First-principles data

Al on B's site next to C on N's site in h-BN (P63/mmc) (at the measured lattice, charge +1, atom: B with 2 N at 1.42 to 1.45 Å and 1 C at 1.50 Å, 1.5 Å from the defect) was studied in PBEsol ΔSCF on r2SCAN geometries (remark: such values missed their lab check, which had only other elements; less sure, as charge may have moved towards the hole), where its E_B(B 1s) − E_B(B 1s, perfect crystal) equals 0.07 eV.